Compound	Symmetry	Case	Theory	Remark	Result
clean Ir(111)	-	ordered monolayer of the thiol C18H38S (R-SH → RS* + ½ H2, R = octadecyl), coverage 4.49 molecules nm⁻², 2 per surface cell	rev-vdW-DF2	this kind of calculation missed its lab check; such tilts were far too large	mean tilt of the tails from the surface normal 39.5 degrees
ordered Ga₀.₁₂₅Al₀.₈₇₅N	Cm	interstitial Mg atom (Mgᵢ), ordered alloy	DD-RSH-CAM	-	distance from the Mg atom to its nearest neighbour, N (charge +2) 2.00 Å; distance from the Mg atom to its nearest neighbour, N (charge 0) 2.06 Å
amorphous InGaZnO4 with 6.9 OH per nm²	-	N atom (bonded to 2 C and Hf, and to Ga of the surface) of intact adsorbed Hf(NMe2)4, coverage 0.86 per nm²	HSE06 ΔSCF on r2SCAN+rVV10 geometries	its lab check passed, but had no case like this; one small patch, and a learned potential made the glass; the surface is metastable, as it has a lower form	core-level N 1s binding energy (from the vacuum level of the adsorbate-free surface, calibrated to one measured line) 403.52 eV
amorphous InGaZnO_x (In/Ga/Zn molar ratio 10/1/1)	-	O atom (of a hydroxyl; neighbours In at 2.12 Å (which has 6 O), In at 2.27 Å (5 O), In at 2.31 Å (6 O); H at 1.002 Å; 1.0 Å from the defect) at interstitial H (charge +1; as a hydroxyl; nearest metals In at 2.7 Å, In at 2.7 Å, In at 2.8 Å, In at 2.8 Å and In at 2.9 Å), spectral broadening 1 eV, measured ZnO peak used as the energy calibration standard	r2SCAN with a full core hole	such values missed their lab check; a learned potential made the glass	onset of the O K-edge absorption (where the cross-section reaches 0.25 Mb) 533.00 eV; centroid of the O K-edge absorption (over 528 to 548 eV) 539.62 eV; peak energy of the O K-edge absorption (1st of 2 peaks) 534.3 eV; peak energy of the O K-edge absorption (2nd of 2 peaks) 539.1 eV
HfSiO4	I41/amd	vacancy of Si, charge -2, spin 1, about C2 symmetry, nucleus: Si with 4 O at 1.62 to 1.63 Å, 3.73 Å from the atom with the most spin, mean of 2 alike	HSE	this charge is never the stable one; the isotropic part lacks core polarization	principal ²⁹Si hyperfine value (smallest in size) -11.2 MHz; principal ²⁹Si hyperfine value (middle in size) -11.3 MHz; principal ²⁹Si hyperfine value (largest in size) -15.5 MHz
aqueous half-reaction [Ru(C2H7NO)(H2O)4]³⁺ + e⁻ ⇌ [Ru(C2H7NO)(H2O)4]²⁺	-	ligand, in any protonation state: ethanolamine	ωB97M-V/SMD//B3LYP-D4 with no outer waters and a literature proton hydration energy	this method missed its lab check; the method's mean absolute error on like measurements is 0.49 V	standard reduction potential vs SHE 0.93 V
rhombohedral YOF	R-3m	P on Y's site	DD-RSH-CAM	-	distance from the P atom to its nearest neighbour, O (charge +2) 1.52 Å; displacement of the P atom from the lattice site (charge +2) 0.93 Å; distance from the P atom to its nearest neighbour, O (charge 0) 1.61 Å; displacement of the P atom from the lattice site (charge 0) 0.63 Å
fluorinated α-Al2O3(1-102), with 8.2 terminal F and 8.2 bridging F per nm²	-	recoil ejection of F from the surface, F knocked outward at 0° to the surface normal, starting 0.01 Å below the highest atom, 1 F-Al bond to the substrate, 1.22 nm² supercell at 0 K	r2SCAN molecular dynamics	not checked against measurements	threshold recoil energy 8.31 eV; ratio of the threshold recoil energy to the frozen-atom removal energy 1.19
Sc-doped In₂O₃ (Ia-3, 9.5×10²⁰ cm⁻³, 3.12% of In sites substituted)	-	neutral dopant in a periodic supercell, site coordinated by 6 O, undoped r2SCAN lattice parameters, site symmetry 2, without SOC	LAK on r2SCAN geometries	not checked against measurements; another form is close in energy, and other methods may prefer it	band velocity relative to the undoped band's (corrected for the array's band folding, conduction band, at the level that one electron per dopant would reach) 0.98; spectral weight kept by the unfolded band (conduction band, at the level that one electron per dopant would reach) 98 %; share of the band on Sc (conduction band, at the level that one electron per dopant would reach) 0.5 %; share of the band on the replaced atom before doping (conduction band, at the level that one electron per dopant would reach) 1.7 %
adlayer of atomic Si on Si-terminated hexagonal MoSi2(10-11)	-	surface cell area 1.07 nm²	rev-vdW-DF2	lies above a mixture of thinner and denser layers in rev-vdW-DF2	work function (13.1 per nm²) 4.64 eV; mean Bader charge per adsorbate (13.1 per nm²) 0.04 e
gas-phase dissociation PhNO2 → C6H4NO2 (SMILES O=[N+]([O-])c1[c]cccc1) + H	-	parent molecule: nitrobenzene	ωB97M-V//ωB97X-D3(BJ)	not checked against measurements	bond dissociation energy at 0 K 4.96 eV
In-Zn-O in the amorphous phase (In:Zn at. ratio 1:3)	-	O atom (bonded to 4 In; 3.55 Å from the defect) at interstitial H (charge +1; as a hydroxyl; nearest metals Zn at 2.1 Å, Zn at 2.4 Å, In at 2.6 Å, In at 2.7 Å and Zn at 2.7 Å)	LAK on r2SCAN geometries	such values missed their lab check; a learned potential made the glass; includes a lasting rearrangement of the glass	quadrupole coupling C_Q of ¹⁷O -2.10 MHz